{"formula": "Al₂Ga₆PAs₇", "sg": "Cm", "xc": "DFT (PBE)", "ρ [g/cm³]": 4.575, "average nearest-neighbor distance ⟨dNN⟩ [Å]": 2.459, "a-axis lattice constant [Å]": 13.40, "unit-cell parameter b [Å]": 4.042, "unit cell dimension c [Å]": 13.99, "conventional-cell β [deg]": 100.0}